DFT results

hafnium tin selenide (HfSn₅Se₁₂) [C2]
functional: r²SCAN
hole conductivity effective mass (directional harmonic mean): 1.508 m₀
Voigt–Reuss–Hill shear modulus: 6.34 GPa
Hill-averaged Young's modulus: 15.65 GPa
maximum zone-centre vibrational frequency of the computational cell: 270.5 cm-1
Poisson's ratio from the Hill-averaged bulk and shear moduli: 0.235
isotropic aggregate V_P: 2.021 km s⁻¹

V-In compound V₂In [I4/mmm], (001) biaxial strain, ε = -2%
functional: N12
volume per atom: 15 Å^3/atom

Na5LiSb2 [P4/mmm]
functional: GGA-PBEsol
remark: doubtful: the cell and its end members may not have kept one structure
mixing enthalpy with respect to Fm3̄m Li₃Sb and Fm3̄m Na₃Sb: 55.53 meV per atom

Ga2AlNAs2 [Cm]
functional: HSE
remark: doubtful: it includes the strain energy of another functional's geometry
enthalpy of formation: -0.4 eV/atom

La-Sc-Ni-Sn compound LaScNi₂Sn₂ [P3̄m1]
functional: GGA-PBEsol
minimum optical phonon frequency ω_min at the Γ point (imaginary modes negative): 91.48 cm-1
ρ_ph(300 K) in the ab plane: 28.24 μΩ·cm
300 K lattice-scattering resistivity along c: 33.41 μΩ·cm
EPC constant λ: 0.302
electron mean free path λ (300 K): 6.840 nm

YB6 [Pm-3m]
functional: GGA-PBEsol
minimum optical phonon frequency ω_min at the Γ point (imaginary modes negative): 106.3 cm-1

RbK5P2 [P3m1], +1.5% biaxial strain in the (0001) plane, other dimensions held
functional: PET-OMat-S+D3(BJ) (machine-learned potential)
minimum optical phonon frequency ω_min at the Γ point (imaginary modes negative): 50.71 cm-1

ruthenium cobalt nickel silicide (RuCo₂NiSi₈) [P4/mmm], (001) biaxial strain, ε = +1%
functional: HSE
theoretical band gap: 0.0 eV

Zr3NiO [Cmcm], +1.5% biaxial strain in the (010) plane, other dimensions held
functional: r²SCAN
remark: without LO-TO splitting
highest phonon wavenumber at q = 0 (without LO–TO splitting): 399 cm-1

Ru-Pd compound RuPd [P3̄m1]
functional: DFT-LDA
volume per atom: 14 Å^3/atom

In-Al-Sn compound InAl₂Sn [Fm3̄m], lattice parameters set to InGa₂Sn values
functional: DFT-LDA
remark: doubtful
density of states within about 0.2 eV of the Fermi energy: 0.439 states/eV per atom
mean Fermi velocity ⟨v_F⟩: 12.14 10⁵ m/s

Mg-Zr-Ir-Mn compound MgZrIrMn [F4̄3m]
functional: AM05
net magnetization: 0.9 μB per atom

SrCuYSe3 [P21/m]
functional: r²SCAN
calculated density: 5.184 g/cc
avg. NN distance r_NN: 2.715 Å
a-axis lattice constant: 8.558 Å
b: 4.074 Å
lattice constant c: 9.024 Å
β (conventional cell): 103.8 °

Ag-Sn compound AgSn₂ [Fm3̄m], (111) biaxial strain, ε = +0.8%
functional: GGA-PBEsol
volume per atom: 25 Å^3/atom

calcium lanthanum niobium oxide (Ca₂LaNbO₆) [R3], pressure: 8 GPa
functional: GGA-PBEsol
static dielectric constant ε_0: 19
measured: Ca2LaNbO6 (P21/c) at ambient pressure: static permittivity 23 (ceramic, at microwave frequency)

manganese chromium aluminum boride (MnCrAlB₂) [C2/m]
functional: PET-OMat-S (machine-learned potential)
volume per atom: 9 Å^3/atom

SbRh3 [Pm-3m], -2.4% biaxial strain in the (001) plane
functional: OFR2
volume per atom: 15 Å^3/atom

Cd2Zn4Se4STe [P1]
functional: r²SCAN
static dielectric constant ε_0: 10

hafnium tin selenide (HfSnSe₄) [P3̄m1], (2,2) superlattice
functional: DFT-LDA
theoretical band gap: 0.3 eV

vanadium(IV) oxide [P6₃/mmc]
functional: HSE03
theoretical band gap: 0.0 eV
measured: VO2 (phase not stated): band gap 0.61 eV (semiconducting phase, from analysis of transport data, electrical measurements)

strontium thioaluminate [I422]
functional: PET-OMAD-S (machine-learned potential)
elastic stiffness constant C44: 22.80 GPa
Poisson's ratio from the Hill-averaged bulk and shear moduli: 0.253
isotropic aggregate V_P: 5.003 km s⁻¹
transverse sound velocity v_t of the polycrystalline aggregate: 2.879 km s⁻¹
elastic Debye temperature θ_D: 335.7 K

hafnium titanium tantalum germanide (HfTiTa₂Ge₂) [I4mm]
functional: HSEsol+SOC
theoretical band gap: 0.0 eV

ScCoC2 [P4/nmm]
functional: r²SCAN
volume per atom: 10 Å^3/atom

Co-Ni-Pt compound Co₅NiPt₃ [P31m]
functional: HSE
theoretical band gap: 0.0 eV